According to ωB97M-V/C-PCM//B3LYP-D4, Sn–N bond scission by H3PO4(aq) in the Sn(OH)3-NHSn(OH)3 cluster model of an oxidized Sn nitride surface (3 extra explicit H2O, [etchant] = 1 M, incoming ligand coordinates to the metal first) (remark: this method missed its lab check; the change with temperature is unreliable; rough, as its top isn't a saddle; the metal has fewer neighbors than in many solids, so may react far more easily than its film; the metal may hold too few waters; ωB97M-V's barriers on metals are below measured ones; forms with a further bridge, which can be much lower, were left out) has a log10 of the per-bond transition state theory rate in s⁻¹ at 80 °C in 1 M etchant of 2.6 and a log10 of the per-bond transition state theory rate in s⁻¹ at 160 °C in 1 M etchant of 4.5. According to DD-PBE0 on HSE06 geometries, a substitutional iridium impurity at the silicon site (Ir_Si) in alpha-quartz O2Si (q = -2, S = 1/2, approximately C1 symmetry) has an integrated spin density summed over all Ir sites of 0.83 electrons, an integrated spin density summed over all O sites of 0.17 electrons and an integrated spin density summed over all Si sites of 0.00 electrons. At the RPBE on rescaled r²SCAN geometries level, Pt2Si (I4/mmm) (remark: not checked against measurements) shows a bulk ballistic conductance per unit area along [100] at 300 K of 0.489 ×10¹⁵ S/m². According to HSE06-D3(BJ)//r²SCAN+rVV10, the reaction Co* + 2 Cl* + H(Me2amd)(g) → CoCl(Me2amd)(g) + HCl(g) (Me2amd = N,N'-dimethylacetamidinate) at the added Co atom (originally bonded to 4 Cl) on CoCl2(10-14) surface with one added formula unit of CoCl2 (1.49 nm² supercell) (remark: r2SCAN+rVV10 missed its lab check on which materials etch) has an energy of the overall reaction per atom removed of 1.54 eV. According to r²SCAN, an O atom (bonded to 1 In and 2 Ga; to 2 In and 2 Ga without the defect; 2.91 Å from the defect) at an O vacancy holding one H (charge -1; as H on metal; the missing O was bonded to 2 In and 1 Ga; nearest metals Ga at 1.6 Å, In at 2.4 Å, In at 2.5 Å, Ga at 3.2 Å and Ga at 3.4 Å) in amorphous In-Ga oxide (In:Ga = 1:2) (remark: not checked against measurements; a learned potential made the glass; metals trap two of the electrons, and in HSE06 such forms are almost never as stable as charge +1; includes a lasting rearrangement of the glass; without the cell's charged background, about 0.2 eV higher per unit of positive charge; with the core hole its sign may differ) has an O 1s XPS binding energy shift (initial-state approximation) referenced to the mean of all O sites in the defect-free film of 0.29 eV and an O 1s binding energy shift in the initial-state approximation, relative to the same atom without the defect of 0.14 eV. According to DD-PBE0 on HSE06 geometries, a substitutional lanthanum impurity at the zirconium site neighboring a substitutional lanthanum impurity at the zirconium site (La_Zr–La_Zr) in zircon (O4SiZr) (charge +2, spin 2, about C2 symmetry, nucleus: Zr with 8 O at 2.05 to 2.30 Å, 2.11 Å from the atom with the most spin, mean of 2 alike) (remark: the defect's images may have set the spin's place) has a ⁹¹Zr quadrupole coupling constant CQ of 20.1 MHz and an integrated spin magnetization in the atom's Voronoi volume of -0.016 electrons. At the r²SCAN+rVV10 level, charge-compensated Ca-doped Hf0.75Zr0.25O2, space group Pbcn (No. 60), 3.12% cation-site doping, 1.56% of O sites vacant (no applied stress, one SQS realization with cell contents Hf23Zr8CaO63) shows an average Bader charge per Ca atom of 1.59 e, an average Bader charge per Hf atom of 2.73 e, an average Bader charge per Zr atom of 2.69 e and an average Bader charge per O atom of -1.36 e. According to B3LYP-D4/C-PCM, the intermediate in the aqueous cleavage of the Ge-Ge bond of GeH(GeH3)2-GeH3 (a cluster model of germanium) by NH2O⁻ (3 further explicit waters, etchant at 1 mol/L, direct path with no adduct; at this point: with the bond broken and a new group on the center) has a length of the Ge–Ge bond to the leaving group of 5.505 Å, a Ge–O bond distance (new bond) of 1.869 Å and an angle of the new bond relative to the bond to the leaving group of 48 degrees. According to RPBE, Si transport along the (10-13)/[1-210] symmetric tilt grain boundary in hexagonal close-packed Ru (remark: the same calculation in r2SCAN missed its lab check) has a segregation energy relative to the most stable site in bulk Ru (negative = favourable) of -0.66 eV. At the GGA-PBEsol level, a single Ti adatom on Ti(0001) under 3% biaxial tensile strain (remark: the same calculation in r2SCAN+rVV10 missed its lab check on metal adatoms) shows an energy change on adsorbing an isolated atom on the surface (negative if bound) of -4.919 eV. At the r²SCAN + transition-state theory with a kT/h prefactor level, a Ge DB backed by three Ge atoms near the Ge(001)/Al2O3 interface (0.7 Å into the Ge from interface 1, the upper (001) face of Ge against Al2O3, total charge 0, reaction: Ge• + NH3 → Ge-NH2 + H) (remark: one path at one site in one model; the bonds that change differ from those named; the released atom ends up bonded, not free; a carrier stays in the bands, so the reacting atoms have another charge; not checked against measurements) shows a log10 kf (kf in s⁻¹, ZPE-corrected) at 125 °C of -3.0, a log10 kf (kf in s⁻¹, ZPE-corrected) at 400 °C of 3.7, a log10 of the reverse-reaction rate per second with zero-point vibrational energy correction, 125 °C of -8.1 and a log10 of the reverse-reaction rate per second with zero-point vibrational energy correction, 400 °C of 0.7. According to r²SCAN on HSE06 geometries, a substitutional molybdenum impurity at the aluminum site (Mo_Al) in alpha-Al2O3 (R-3c) (charge 0, spin 3/2, about C3 symmetry, nucleus: Al with 6 O at 1.82 to 1.99 Å, 3.27 Å from the atom with the most spin, mean of 3 alike) (remark: the isotropic part lacks core polarization) has a ²⁷Al isotropic hyperfine coupling constant of 5.66 MHz and a ²⁷Al dipolar hyperfine coupling b (A∥ = a_iso + 2b) of 0.67 MHz. At the rev-vdW-DF2 level, the elementary reaction ZrCl4(ads) + AlI3(ads) → AlClI3(ads) + ZrCl3(ads) on the Al-terminated (110) surface of ZrAl3 (D0_23) (remark: this method puts whole depositions too far uphill) shows an energy change of the surface reaction, each species adsorbed on its own of 1.58 eV. According to HSE06, S on Si's site next to interstitial Cl in diamond cubic Si (Fd-3m) (in its lowest form at each charge) has a thermodynamic transition level ε(+1/0) relative to the valence band maximum at a hydrostatic volumetric strain of -1.5% of 0.994 eV, a thermodynamic transition level ε(+1/0) relative to the valence band maximum at a hydrostatic volumetric strain of +1.5% of 0.939 eV, a charge transition level ε(+1/0) relative to the VBM at +2% biaxial strain in the (001) plane, most favorable defect orientation of 0.671 eV, a (+1/0) charge transition level above the VBM at -1% strain under uniaxial stress along [110], most favorable defect orientation of 0.907 eV and a (+1/0) charge transition level above the VBM at +1% strain under uniaxial stress along [110], most favorable defect orientation of 0.951 eV. At the r²SCAN level, a Ga atom (bonded to 6 O; 3.44 Å from the defect) at an O vacancy holding two H (charge 0; as two H on metals; the missing O was bonded to 3 Ga; nearest metals Ga at 1.8 Å, Ga at 1.9 Å, Ga at 2.0 Å, Ga at 2.8 Å and Ga at 3.2 Å) in am-Ga2O3 (remark: such values missed their lab check; a learned potential made the glass) shows a gallium-71 quadrupolar coupling C_Q of 15.4 MHz and an electric field gradient asymmetry parameter of 0.76. At the DD-PBE0 on r²SCAN geometries level, an Pt atom dissolved interstitially in amorphous Si3N4 (in the 0 charge state, mean over the most stable site of each cell) (remark: not checked against measurements; a learned potential made the glass; the guest binds to a flaw of the glass in some cells; the glass settled further in some cells) shows a dissolution energy with respect to a free Pt atom of -3.74 eV. According to r²SCAN ΔSCF on HSE06 geometries, a Ga atom (bonded to 3 N at 1.85 to 1.88 Å; 2.3 Å from the defect's centre; 1.0 Å into the GaN from the interface) at a Ga dangling bond (backed by three N) with added H (charge +2; 0.3 Å into the amorphous SiO2 from the interface) in a stack of SiO2/GaN(1-100) (remark: atoms' shifts narrowly missed their lab check; one small model of the interface; the passivant doesn't stay bonded at the defect; a bond of the stack has broken; the defect has rebonded away from its first site) has a Ga 2p binding energy shift with respect to the same atom without the defect of 2.36 eV. At the HSE06 on r²SCAN+rVV10 geometries level, layered hexagonal (held flat) AlN with B on 4.17% of the cation sites and La on 4.17% of the cation sites (stress-free, one quasi-random Al44B2La2N48 cell) (remark: not checked against measurements) shows an energy relative to the wurtzite-type (B4) structure of 296.6 meV per formula unit. According to HSE06, arsenic diffusing interstitially in zincblende SZn (F-43m) (path: the lowest for long-range travel, charge -1) (remark: a rival form or path lies close; not checked against measurements) has a migration volume (positive if pressure raises the barrier) of -4.0 Å^3, a strain derivative of the migration barrier for biaxial strain in the (001) plane (tensile positive), minimum over orientations of -37 meV/%, a dE_m/dε for in-plane biaxial strain, (001) plane (ε > 0 in tension, max. over orientations) of 119 meV/%, a minimum strain derivative of the migration barrier over orientations, uniaxial stress along [110] (tensile strain positive) of -19 meV/% and a maximum strain derivative of the migration barrier over orientations, uniaxial stress along [110] (tensile strain positive) of 87 meV/%. At the r²SCAN level, an O atom (bonded to 1 Ga and 2 Zn; 2.58 Å from the defect) at an O vacancy holding one H (charge -1; as H on metal; the missing O was bonded to 1 Ga and 3 Zn; nearest metals Ga at 1.6 Å, Zn at 1.7 Å, Zn at 2.1 Å, Zn at 2.2 Å and Zn at 3.0 Å) in a-Ga-Zn-O (cation ratio Ga:Zn = 1:5) (remark: such values missed their lab check; a learned potential made the glass; it may ionize in a larger cell; metals trap two of the electrons, and in HSE06 such forms are almost never as stable as charge +1) shows a NQCC C_Q for ¹⁷O of 4.91 MHz and an electric field gradient asymmetry parameter of 0.37. At the r²SCAN+rVV10 level, MgCp2 adsorbed on bare anatase TiO2(101) (coverage 0.86 per nm², intact) (remark: partly dissociated, with a bond stretched by over 18%) shows a largest Δr(Mg–C) upon adsorption of 1.642 Å and a maximum change in C–C bond length upon adsorption of -0.038 Å. At the transition-state theory on PBEsol with r²SCAN+rVV10's prefactor level, an isolated molybdenum adatom on the (110) surface of tantalum subjected to 1.5% tensile biaxial strain (remark: not checked against measurements) shows a hop frequency per pathway in the easiest direction at 25 °C of 6.0 s⁻¹, a hop frequency per pathway in the easiest direction at 100 °C of 1300 s⁻¹, a hop frequency per pathway in the easiest direction at 250 °C of 640000 s⁻¹ and a hop frequency per pathway in the easiest direction at 400 °C of 1.9e+07 s⁻¹. According to HISS, P on Si's site with added H near the SiO2/Si(001) interface, model 3 (3.4 angstroms inside the silicon from interface 1) (remark: one site in one model; a metastable level in HSE06; the same calculation in HSE06 missed its lab check) has an ε(+2/+1) − E_VBM, Si of 0.78 eV and an ε(+1/0) − E_VBM, Si of 0.12 eV. According to r²SCAN+rVV10, interstitial lithium (Li_i) in ordered Mg0.75Cd0.25Te (P-43m) (chemically ordered alloy) (remark: the guest may have taken a host atom's site; this charge state isn't settled) has a lithium Bader net charge at a total defect charge of -1 of 0.88 e. According to r²SCAN on HSE06 geometries, a substitutional indium impurity at the hafnium site neighboring a substitutional scandium impurity at the hafnium site (In_Hf–Sc_Hf) in monoclinic HfO2 (P21/c) (charge -1, spin 1/2, about C1 symmetry, nucleus: Sc with 7 O at 2.09 to 2.26 Å, part of the defect, 2.1 Å from the atom with the most spin) (remark: not checked against measurements; a lower, rearranged state exists) has an e²qQ/h of ⁴⁵Sc of -14.0 MHz. At the PBEsol on HSE06 geometries level, a substitutional zinc impurity at the gallium site neighboring a missing arsenic atom (Zn_Ga–V_As) in AsGa (charge -1, spin 1/2, about Cs symmetry, nucleus: As with 4 Ga at 2.45 to 2.49 Å, 2.49 Å from the atom with the most spin) (remark: this charge is never the stable one; the isotropic part lacks core polarization; in a test radical the isotropic part was over 25% off the all-electron value) shows an A_iso(⁷⁵As) of 116 MHz and a ⁷⁵As anisotropic HFCC (A∥ − A_iso)/2 of 13.9 MHz. At the r²SCAN level, K on Mo's site in amorphous MoN (mean over sites) (remark: a learned potential made the glass) shows a QTAIM charge of K of 0.64 e, a Bader atomic volume of K of 13.1 Å^3, a magnetic moment of K of 0 μB and a d_min(K–X), X = any neighbouring atom of 2.36 Å. According to RPBE ΔSCF on r²SCAN+rVV10 geometries, a C atom (bonded to H and 2 C, and to 2 Mo of the surface; one of 2 alike) of intact adsorbed CpH on bare Mo(110) surface (adsorption density 0.89 nm⁻²) (remark: its lab check passed, but had no case like this) has a binding energy of the C 1s photoemission line (zero at the Fermi level, calibrated using one measured line) of 284.37 eV. According to LAK on r²SCAN geometries, a Ga atom (bonded to 4 O; 3.56 Å from the defect) at an O vacancy (charge +2; the missing O was bonded to 1 In, 1 Ga and 1 Zn; nearest metals Ga at 2.4 Å, In at 2.5 Å, Zn at 2.6 Å, Ga at 2.8 Å and Zn at 3.3 Å) in amorphous InGaZnO4 of low density (5.24 g/cm³) (remark: such values missed their lab check; a learned potential made the glass) has a gallium-71 quadrupolar coupling C_Q of 16.4 MHz. At the r²SCAN level, an In atom (bonded to 5 O; 2.95 Å from the defect) at an O vacancy holding two H (charge +2; as one H on metal and a hydroxyl; the missing O was bonded to 3 In and 1 Zn; nearest metals Zn at 1.7 Å, In at 2.0 Å, In at 2.6 Å, In at 3.0 Å and In at 3.6 Å) in a-In-Zn-O (cation ratio In:Zn = 1:3) (remark: such values missed their lab check, which had only other elements; a learned potential made the glass) shows a C_Q (e²qQ/h) of ¹¹⁵In of -282 MHz and an electric field gradient asymmetry parameter of 0.61. At the HSE06 on r²SCAN geometries level, an O atom (bonded to 1 In and 3 Zn; 2.96 Å from the defect) at an O vacancy (charge 0; the missing O was bonded to 2 In and 2 Zn; nearest metals In at 1.8 Å, Zn at 1.8 Å, Zn at 2.5 Å, In at 2.7 Å and Zn at 3.1 Å) in a-In-Zn-O (cation ratio In:Zn = 1:2) (remark: such values missed their lab check; a learned potential made the glass) shows a NQCC C_Q for ¹⁷O of -3.79 MHz. According to transition-state theory on r²SCAN+rVV10 with RPBE's prefactor, an isolated Ti adatom at the B-type step (triangular microfacet) on Co(0001) (remark: this method missed its lab check on barriers; the search for paths was incomplete) has a hopping rate per path along the step edge, at its foot, at 25 °C of 6.7e+10 s⁻¹.